DFT results

PBEsol on r²SCAN+rVV10 geometries predicts that CaTiO3 perovskite (1 Al replacing Ti, 1 H interstitial, 8-f.u. cell) (most favorable arrangement found, cell and ions relaxed, space group P1, referred to pseudo-cubic axes a ≤ b ≤ c) (remark: this method missed its lab check) has a high-frequency dielectric constant along a of 5.79, a b-axis optical permittivity of 5.83 and an ε∞ along c of 5.74. RPBE//r²SCAN+rVV10 gives the reaction O-H* + O-Hf(C5H5)(NMe2)2* → (O)2Hf(C5H5)(NMe2)* + HNMe2 (later ligand exchange; following O-H* + HfCp(NMe2)3 → O-Hf(C5H5)(NMe2)2* + HNMe2; the grafted Hf is bonded to two O of the surface) on hydroxylated monoclinic ZrO2(-111) surface with a bridging OH density of 4.5 nm⁻² (1.33 nm² supercell) (remark: r2SCAN+rVV10 missed its lab check on barriers) an activation energy of 0.49 eV, a reverse barrier from the adsorbed products of 0.63 eV and an overall barrier height, largest energy difference between any state and a later, higher one, counting desorption of 0.49 eV. r2SCAN gives Mo on Ca's site in CaF2 [Fm-3m] (remark: this charge state isn't settled) a dNN(Mo–F) at q = -3 of 2.55 Å and an off-centre displacement of the Mo atom at charge -3 of 0.56 Å. harmonic transition-state theory on r²SCAN+rVV10//rev-vdW-DF2 gives *SiHN(C(CH3)(NCH3))(CH3) → *Me-amd + *SiH over Ru(10-15) (Me-amd: N,N'-dimethylacetamidinate) (remark: the same calculation in rev-vdW-DF2 missed its lab check on barriers; a lower path, on which other bonds change too, may exist) a base-10 logarithm of the forward reaction rate constant in s⁻¹ at 200 °C of 3.2, a base-10 logarithm of the forward reaction rate constant in s⁻¹ at 300 °C of 5.0, a base-10 logarithm of the forward reaction rate constant in s⁻¹ at 400 °C of 6.3 and a log₁₀(k_−1/s⁻¹), reverse step, per site with θ = 1 for each reacting adsorbate, T = 300 °C of -2.9. rev-vdW-DF2 predicts that the band of the rock of CH3 bonded to Si (mixed with the antisymmetric Si-C stretch of CH3 bonded to Si; the lower in wavenumber of 2 such; one mode per cell) at the reacting site after the step O-H* + SiMe2(NMe2)2 → O-SiMe2(NMe2)* + HNMe2 on hydroxylated α-Al2O3(0001), with 15.3 bridging OH per nm² (1.4 nm² cell) (remark: not checked against measurements; the product may have lower forms) has an IR intensity per cell with the field normal to the surface of 1.9 km/mol. HSE06 predicts that a substitutional vanadium impurity at the B site in c-boron nitride (charge-state-specific ground-state geometry) (remark: it may have changed its form; not checked against measurements) has a (0/-1) charge transition level above the VBM at +1% strain under uniaxial stress along [110], most favorable defect orientation of 5.377 eV. transition-state theory on r²SCAN+rVV10 predicts that the reaction Si-C + HF → Si-F + H-C of one molecule with one Si-C bond in a-SiBCN (8 at.% H, Si28B24N54C8H10 supercell) (one 1.82 Å Si-C bond singled out for a low TS, attacked Si center bearing 3 N and 1 C, outgoing C attached to 1 B and 2 Si with its other bonds 106° and 133° from the one that breaks) (remark: not checked against measurements; the glass is a bond-switching model; other bonds change too; the attacked bond doesn't fully break; no tunnelling or back reaction) has a lg A at 25 °C (prefactor A in s⁻¹, incl. ZPVE contribution) of 13.1, a lg A at 400 °C (prefactor A in s⁻¹, incl. ZPVE contribution) of 12.7 and a lg A at 900 °C (prefactor A in s⁻¹, incl. ZPVE contribution) of 12.5. r2SCAN predicts that an H atom (neighbours Ga at 1.79 Å (which has 4 O), In at 1.94 Å (4 O); nearest O at 2.53 and 2.64 Å) at an O vacancy holding one H (charge +1; as H on metal; the missing O was bonded to 2 In and 1 Ga; nearest metals Ga at 1.5 Å, In at 2.2 Å, In at 2.7 Å, Ga at 3.5 Å and Ga at 3.6 Å) in amorphous InGaZnO4 generated with a cooling rate of 270 K/ps (remark: such values missed their lab check, which had only other elements; a learned potential made the glass) has a ²H quadrupolar coupling constant (C_Q) of 0.056 MHz and an EFG tensor asymmetry of 0.19. ωB97M-V//ωB97X-D3(BJ) predicts that gaseous IrF⁺ (cation of: iridium monofluoride) has a ground-state spin multiplicity (2S + 1) of 4. rev-vdW-DF2//r²SCAN+rVV10 gives the reaction Sc* + 3 F* + CH3OH(g) → Sc vacancy + ScF2(OCH3)(g) + HF(g) at a top Sc atom (originally bonded to 5 F) on 5-fold site on the ScF3(100) surface (1.62 nm² supercell) (remark: r2SCAN+rVV10 missed its lab check on which materials etch; the vacancy's form may be peculiar to r2SCAN+rVV10) an overall reaction energy, normalized per atom removed of 5.51 eV. r2SCAN gives an As(i) center in ferroelectric LN [R3c, No. 161] (remark: the guest may have taken a host atom's site) a dNN(As–O) at q = +5 of 1.82 Å and a dNN(As–O) at q = +3 of 1.93 Å. r2SCAN predicts that wz-GaN with a cation-site B concentration of 16.7% ((0001) film, in-plane biaxial strain +3%, a single quasi-random Ga40B8N48 configuration) (remark: not checked against measurements) has a longitudinal wave velocity along the c axis at constant electric displacement of 8.34 km s⁻¹. ωB97M-V/SMD//B3LYP-D4 with no outer waters predicts that the aqueous equilibrium [Ga(H2O)6]³⁺ + C10H12N2O8⁴⁻ ⇌ [Ga(C10H12N2O8)]⁻ + 6 H2O (ligand, in any protonation state: ethylenediaminetetraacetate) (remark: this method missed its lab check; the method's mean absolute error on like measurements is 8.1 log units) has a log stability constant (log₁₀ K) at 25 °C of 71.0 and a standard Gibbs free energy change for the reaction at 25 °C of -405.4 kJ mol⁻¹. ωB97M-V/C-PCM//B3LYP-D4 with no outer waters predicts that the reaction [Y(HO2)(H2O)6]²⁺ + HO2⁻ ⇌ [Y(HO2)2(H2O)5]⁺ + H2O in aqueous solution (ligand, in any protonation state: peroxide) (remark: the same calculation in ωB97M-V/SMD missed its lab check) has a log stability constant (log₁₀ K) at 25 °C of 17.9. CCSD(T)//ωB97X-D3(BJ) predicts that the formation of the SeH⁺/SH⁻ ion pair in electron collisions with free SeH(SH) molecules (remark: not checked against measurements) has a 0 K thermochemical limit for the reaction of 9.79 eV. harmonic transition-state theory on r²SCAN+rVV10//rev-vdW-DF2 predicts that Al(CH2CHCH2)(C2H5)(ads) → Al(CH2CHCH2)(ads) + C2H5(ads) on mixed-terminated (Al/Co) CoAl(110) (remark: the same calculation in rev-vdW-DF2 missed its lab check on barriers; the slab's lower magnetic state isn't used) has a base-10 logarithm of the forward reaction rate constant in s⁻¹ at 200 °C of 1.6, a base-10 logarithm of the forward reaction rate constant in s⁻¹ at 300 °C of 3.4, a base-10 logarithm of the forward reaction rate constant in s⁻¹ at 400 °C of 4.7 and a log₁₀(k_−1/s⁻¹), reverse step, per site with θ = 1 for each reacting adsorbate, T = 300 °C of 3.5. HSE06 on r²SCAN+rVV10 geometries gives a free-standing (001) film of 6 cation layers cut from polar orthorhombic (Pca21) Hf0.5Zr0.5O2 (polar axis c, Hf and Zr in alternate planes, with 2 HF taken up on each face per 26 Å² cell, faces named by its polarization as cut) (remark: not checked against measurements; the film left that phase as it relaxed, and what it became depends on the search; sensitive to the arrangement of H; the k-mesh can miss a band edge) an IP of the P+ surface of 7.30 eV, an ionization potential of the negatively polarized surface of 7.30 eV, an electron affinity of the positive polar surface of 1.68 eV, a χ (P⁻ surface) of 1.68 eV and a theoretical band-gap energy (counting any surface states) of 5.62 eV. rev-vdW-DF2//r²SCAN+rVV10 gives the reaction 1/2 Br2(g) → Br(surface) on clean RuAl(110) surface after uptake of 16.0 Br atoms/nm² (1.00 nm² supercell) (remark: r2SCAN+rVV10 missed its lab check; a rebuilt layer, which a real surface needn't reach; r2SCAN+rVV10's magnetism here may be an artefact) an average reaction energy from zero to this coverage of -1.32 eV and an incremental reaction energy, averaged from 12.0 per nm² up to this coverage of -0.48 eV. B2GP-PLYP-D3(BJ)//ωB97X-D3(BJ) gives the gas-phase dissociative ionization e⁻ + C2H5F → CH2F⁺ + CH3 + 2 e⁻ (parent molecule: fluoroethane) (remark: this method's mean absolute error is over its lab check's limit) a 0 K thermochemical limit for the reaction of 12.84 eV. ωB97M-V//ωB97X-D3(BJ) gives the gas-phase dissociation isoprene⁺ → CH3C(CH2)CCH2 + H⁺ (parent molecule: 2-methyl-1,3-butadiene) (remark: not checked against measurements) a ΔE of dissociation at 0 K of 9.14 eV. r2SCAN gives an excess boron atom in a-MoN (in one cell, at the highest saddle of the easiest endless path, with nearby atoms N 2.09, Mo 2.10, Mo 2.16, Mo 2.19, Mo 2.19, Mo 2.22 Å away) (remark: a learned potential made the glass; no mode is imaginary here, as the unstable one also moves the host) a B vib. freq. (lowest of 3, fixed host) of 358 1/cm, a frequency of the second-lowest of the three boron vibrational modes with the host held fixed of 608 1/cm and a ν_max of the three B modes (host fixed) of 702 1/cm. r2SCAN gives an O atom (bonded to 1 In and 2 Ga; 3.01 Å from the defect) at interstitial H (charge +1; as a hydroxyl; nearest metals In at 2.7 Å, In at 2.7 Å, In at 2.7 Å, Ga at 3.0 Å and In at 3.3 Å) in amorphous In-Ga-O with In:Ga = 1:1 (remark: such values missed their lab check; a learned potential made the glass) a ¹⁷O C_Q of 4.61 MHz and an EFG tensor asymmetry of 0.53. r2SCAN predicts that Ca and Zr co-doped wurtzite AlN (8.33% and 8.33% of cation sites, respectively) ((0001) film, in-plane biaxial strain -3%, a single quasi-random Al40Ca4Zr4N48 configuration) (remark: not checked against measurements) has a lattice constant a of 3.114 Å and a c-axis length of 5.171 Å. optB88-vdW//r²SCAN+rVV10 gives the reaction O-H* + Ru(acac)2(CO)2 → O-Ru(acac)(CO)2* + Hacac (Ru(acac)2(CO)2 = bis(acetylacetonato)dicarbonylruthenium) on amorphous MoO3 with 4.1 OH per nm² (a model of molybdenum's native oxide) (1.46 nm² cell) (remark: r2SCAN+rVV10 missed its lab check on barriers; from a constrained structure, not a true saddle; one patch of a glass that a learned potential made) a transition-state energy relative to the adsorbed state of 0.70 eV and a transition-state energy relative to the separated reactants of -0.66 eV. rev-vdW-DF2//r²SCAN+rVV10 predicts that tricarbonyl(trimethylenemethane)ruthenium adsorbed on a full inhibitor layer of pyridine (bound by pyridine → C5H4N* + ½ H2; 4.7 per nm²), less one molecule per cell, on clean Cu(111) surface (surface cell area 1.48 nm²) (remark: not checked against measurements) has a molecular ΔE_ads (negative for binding) of -0.49 eV. r2SCAN gives substitutional N at the O site in a-InGaZnO with In:Ga:Zn = 3:1:1 (at the oxygen site whose three bonds to indium measured 2.06, 2.06 and 2.17 Å before defect formation) (remark: a learned potential made the glass; not checked against measurements, and a related check on crystals missed; the RPA puts such levels lower in energy; one site in one model) a (-/+) defect level below the bottom of the conduction band of 0.33 eV. harmonic transition-state theory on optB88-vdW//rev-vdW-DF2 gives the surface reaction Si2H6* → SiH3SiH2* + H* on the Ni-terminated δ-Ni2Si(100) surface (axes b < a < c) (remark: the same calculation in rev-vdW-DF2 missed its lab check on barriers; a bond is so stretched that an adsorbate may be little more than its pieces; it probably has a faster way to split) a log₁₀(k_−1/s⁻¹), reverse step, per site with θ = 1 for each reacting adsorbate, T = 300 °C of 11.9. LAK ΔSCF on r²SCAN geometries predicts that an O atom (neighbours Zn at 2.01 Å (which has 3 O), In at 2.07 Å (5 O), In at 2.08 Å (5 O); 3.13 Å from the defect) at an O vacancy holding one H (charge -1; as H on metal; the missing O was bonded to 1 Ga and 3 Zn; nearest metals Ga at 1.7 Å, Zn at 2.0 Å, Zn at 2.7 Å, Zn at 3.1 Å and Zn at 3.2 Å) in amorphous In-Ga-Zn-O (In:Ga:Zn = 1:3:6) (remark: not checked against measurements; a learned potential made the glass; it may ionize in a larger cell; metals trap two of the electrons, and in HSE06 such forms are almost never as stable as charge +1; without the cell's charged background, about 0.2 eV higher per unit of positive charge) has an O 1s core-level shift (CLS) from the mean O binding energy in the pristine film of -1.03 eV. r²SCAN-D4//ωB97X-D3(BJ) gives the gas-phase ion-pair formation e⁻ + CoCl2(NMe3) → CoCl(NMe3)⁺ + Cl⁻ + e⁻ (remark: not checked against measurements) a 0 K thermochemical limit for the reaction of 7.26 eV. a mean-field microkinetic model on optB88-vdW//rev-vdW-DF2 (worse than guessing on published processes) gives thermal ALD cycle Mo(C6H6)2/purge/1,3-cyclohexadiene/purge for Mo growth on Mo(110) (doses: 10 Pa for 2 s then 100 Pa for 10 s, with 5 s purges, chd: 1,3-cyclohexadiene) (remark: this model missed its lab check; the model has no sink for the precursor's carbon, so any that stays limits growth; no growth of Mo, with solid C favoured; that may be false, as this functional puts deposition too far uphill; the precursor alone deposits more if its residues can form a compound) a net areal density of Mo atoms added per cycle at 400 °C of 0.00 atoms/nm². r²SCAN+rVV10//rev-vdW-DF2 predicts that the reaction CHC(a) → C2(a) + H(a) on Al-terminated γ-TiAl(110) (remark: not checked against measurements; the slab's lower magnetic state isn't used) has a surface reaction energy ΔE, each adsorbate in its own cell of 0.28 eV. PBE0-D3(BJ) on r²SCAN+rVV10 geometries gives the reaction Si-O + H2O → Si-OH + H-O of one molecule with one Si-O bond in amorphous phase of HfSiO4 (one representative site, d(Si–O) = 1.62 Å, ∠Si–O–Si = 140°, attacked Si bound to 4 O, leaving O to 2 Si) (remark: the same calculation in r2SCAN+rVV10 missed its lab check on reaction energies; a learned potential made the glass; other bonds change too; the search is unsure in glasses with a metal) a reaction energy relative to the gas-phase molecule and the pristine glass (negative = exothermic) of 0.19 eV.